Calculated properties

hydroxylated monoclinic ZrO2(-111) surface (4.5 bridging OH/nm²), surface Zr atom (bonded to 6 O, and to S of the adsorbate; 1.7 Å below the adsorbate-free surface's top heavy atom; one of 2 alike) beside the adsorbed product of the step OH* + EtSH → SEt* + H2O, at a coverage of 0.75/nm²
functional: r2SCAN on r2SCAN+rVV10 geometries
remark: the product may have lower forms
Zr Bader charge (ground state): 2.58 e
net Bader charge of the core-ionized zirconium atom, core-hole charge included: 2.57 e
peak-to-peak variation of the initial-state zirconium 3d5/2 shift among like atoms: 0.28 eV